DFT results

When monoclinic CoSbF5 [C2/c, no. 15] is calculated with DFT-HSE06, the calculated minimum direct energy gap is 4.67 eV and the calculated Eg^SOC is 4.61 eV.
We ran DFT-HSE06 on tetragonal RbAg2VO4 [I-42m, no. 121] and found that its calculated minimum direct energy gap is 2.91 eV and its calculated Eg^SOC is 2.76 eV.
When orthorhombic V3PtC [Imma, no. 74] is calculated with DFT-r2SCAN, the real permittivity ε′ at 633 nm is 4.0 and the optical dielectric constant (imaginary part, 633 nm) is 24.
We ran r²SCAN+U on Ba3NpF10 [Cmcm] and found that its per-atom electron population of the occupied F(2p) states is 5.7 and its barycentre of the filled part of the F 2p band referenced to the valence band edge Ev is -3.18 eV.
When monoclinic ordered CaAuIn0.5Ga1.5 [Cm, no. 8] is calculated with DFT-r2SCAN, the mean net atomic charge of Ca from Bader analysis is 1.39 e, the mean net atomic charge of Au from Bader analysis is -1.31 e, the mean net atomic charge of In from Bader analysis is 0.01 e and the mean net atomic charge of Ga from Bader analysis is -0.06 e.
We ran r²SCAN+rVV10 on triclinic C12H17N3O2 [P-1, no. 2] and found that its heat of formation is -0.2 eV per atom.
We ran r²SCAN+rVV10 on monoclinic CdGa2Br2Cl2 [C2/m, no. 12] and found that its per-atom electron population of the occupied Cd(4d) states is 10, its barycentre of the filled part of the Cd 4d band referenced to the valence band edge Ev is -7.77 eV, its per-atom electron population of the occupied Ga(4s) states is 1.9, its barycentre of the filled part of the Ga 4s band referenced to the valence band edge Ev is -2.72 eV, its per-atom electron population of the occupied Ga(4p) states is 0.9 and its per-atom electron population of the occupied Br(4p) states is 5.5.
We ran DFT-HSE06 on monoclinic Cr3O5 [C2/c, no. 15] and found that its largest sphere-integrated Cr moment magnitude is 2.28 μ_B and its largest sphere-integrated O moment magnitude is 0.16 μ_B.
We ran DFT-r2SCAN on monoclinic Cu2PdF8 [P2_1/c, no. 14] and found that its density-of-states mass of conduction electrons is 15 m₀, its effective DOS Nc (T = 300 K) is 1.5e+21 cm^-3, its gap to the next-higher conduction band in the same spin channel is 0.00 eV, its hole eff. mass is 49 m₀, its mdh* is 27 m₀ and its effective density of states for holes at T = 300 K is 3.5e+21 cm^-3.
We ran DFT-r2SCAN on monoclinic Sr2Ag(AsO4)2 [C2/m, no. 12] and found that its effective mass of electrons is 3.60 m₀.
We ran r²SCAN+rVV10 on monoclinic ZnGa2Te2S2 [C2, no. 5] and found that its effective electron mass in the a direction is 0.21 m₀, its electron effective mass along b is 0.27 m₀ and its me* (⊥ ab) is 0.34 m₀.
We ran DFT-r2SCAN on Bi3Ru3O11 [Pn-3] and found that its fractional change in magnetic moment per fractional change in volume is 5.82 and its hydrostatic bulk modulus is 154 GPa.